compound & space group & system & theory & remark & result \\
\hline
Na and Y co-doped wurtzite ZnO (4.17% and 4.17% of cation sites, respectively) & - & zero external stress, random alloy modelled by one Zn$_{44}$Na$_2$Y$_2$O$_{48}$ SQS, no domain walls & LDA & not checked against measurements & piezoelectric stress constant e33 1.54 C m⁻²; piezoelectric stress constant e31 -0.69 C m⁻²; piezoelectric stress constant e15 -0.51 C m⁻²; piezoelectric stress constant e$_{31}$,f of a clamped thin film -1.61 C m⁻² \\
monoclinic HfO2 & P21/c & Ru on Hf's site, charge -2, atom: O with 3 Hf at 2.11 to 2.20 Å and 1 Ru at 2.34 Å, 2.3 Å from the defect & r²SCAN ΔSCF & such values missed their lab check & O 1s binding energy shift with respect to the corresponding site in the pristine bulk -0.93 eV; O 1s core-level binding energy shift relative to the average over O sites in the perfect crystal -0.68 eV; initial-state contribution to the O 1s core-level shift relative to the same site in the perfect crystal -0.72 eV; ΔE$_B$(O 1s) due to final-state effects (vs. the same site in the pristine host) -0.21 eV \\
amorphous InGaZnO$_4$ with 6.9 OH groups/nm² & - & C atom (in C2H6Si; bonded to 3 H and Si; C-Si 1.86 Å) of the adsorbed product of the step O-H* + O-SiMe2(NMe2)* → (O)2SiMe2* + HNMe2 (earlier: SiMe2(NMe2)2 binds at O-H and loses NMe2 as HNMe2), areal coverage of 0.86 per square nanometer & r²SCAN ΔSCF on r²SCAN+rVV10 geometries & its lab check passed, but had no case like this; one small patch, and a learned potential made the glass; the surface is metastable, as it has a lower form; the product may have lower forms & C 1s XPS binding energy referred to the vacuum level of the surface before adsorption and calibrated to a single measured peak 288.78 eV \\
a-InGaZnO (In:Ga:Zn = 1:1:4) & - & O atom (bonded to 2 Ga and 1 Zn at 1.85 to 1.94 Å), sample 3, generated by quenching, no defect introduced & r2SCAN & such values missed their lab check; a learned potential made the glass & electric quadrupole coupling constant C_Q of the O-17 nucleus 5.49 MHz; quadrupolar asymmetry parameter η$_Q$ 0.33 \\